Simulation summary

PtTeSe on ZrS2 by r2SCAN+rVV10 with HSE06 band edges -> CBO (PtTeSe relative to ZrS2) 0.416 eV
ZrSe2 on TeO2 by r2SCAN+rVV10 with HSE06 band edges -> CBO (ZrSe2 relative to TeO2) -1.95 eV
ZrSSe/PtTeSe heterobilayer by r2SCAN+rVV10 with HSE06 band edges -> CBO (ZrSSe relative to PtTeSe) -0.375 eV
PtSSe/PdS2 heterobilayer by r2SCAN+rVV10 with HSE06 band edges -> CBO (PtSSe relative to PdS2) 0.120 eV
ZrS2 on GeS by r2SCAN+rVV10 with HSE06 band edges -> CBO (ZrS2 relative to GeS) -1.65 eV
MoO3/TeO2 heterobilayer by r2SCAN+rVV10 with HSE06 band edges (remark: unreliable, as it has next to no gap) -> CBO (MoO3 relative to TeO2) -2.58 eV
SiH/BiITe heterobilayer by r2SCAN+rVV10 with HSE06 band edges -> CBO (SiH relative to BiITe) 1.95 eV
SnS2/MgAl2S4 heterobilayer by r2SCAN+rVV10 with HSE06 band edges -> CBO (SnS2 relative to MgAl2S4) -2.00 eV